DFT results

BiInPb (space group P-6m2); r2SCAN; formation energy 0.1 eV/atom
Cl5In2NO2 (space group Amm2); rev-vdW-DF2; formation energy -1.0 eV/atom
Bi4Hg3Li2Pb (space group P4mm); r2SCAN+rVV10; formation energy -0.1 eV/atom
AgZnAsO4 (space group I-4); r2SCAN; formation energy -1.2 eV/atom
CsHfLiS3 (space group Cmcm); r2SCAN; formation energy -1.7 eV/atom
CsLiS (space group P4/nmm); r2SCAN; formation energy -1.4 eV/atom
Cs2AgPdCl5 (space group P4/mmm); HSE06; formation energy -1.4 eV/atom
Cd2Cl7Li3 (space group P-1); r2SCAN+rVV10; formation energy -1.7 eV/atom